First-principles data

r2SCAN+rVV10 predicts that the band of the O-H stretch of weakly hydrogen-bonded OH bonded to Si (2 modes per cell) at the reacting site before the step O-HfCl3* + N2H4 → O-HfCl2(NHNH2)* + HCl (earlier: HfCl4 binds at O-H and loses Cl as HCl) on (101)-oriented alpha-cristobalite SiO2 with 4.9 Q3 Si-OH surface sites per nm² (cell area 1.6 nm²) (remark: not checked against measurements) has an IR intensity per cell with the field normal to the surface of 82 km/mol.